Calculated properties

rev-vdW-DF2 run on SiH3CH3 adsorbed on Si-terminated CoSi2(111) precovered with 1.3 iPr-amd per nm², 1.49 nm² cell, iPr-amd: N,N'-diisopropylacetamidinate finished: carbon–hydrogen bond length in the adsorbate = 1.10 Å, carbon–silicon bond length in the adsorbate = 1.88 Å, length of the longest Si-H bond within the adsorbed species = 1.50 Å